r2SCAN+rVV10 run on (110) face of alpha-PdCl2, top Pd atom (originally bonded to 4 Cl) carrying 2 H (the surface has 2 Cl fewer), 1.55 nm² slab cell (remark: a state may be metastable) finished: Bader partial charge on the palladium atom = 0.53 e, total ligand charge from Bader analysis = -0.26 e, Δz of the Pd atom (positive outward) = -0.10 angstrom, smallest bond length linking the palladium atom to the surface = 2.28 angstrom, N_b(Pd–surface), remaining = 2